First-principles data

Crystal	Symmetry	Functional	Volume [Å³ per atom]
Al5P4As	I-4m2	r²SCAN	20.9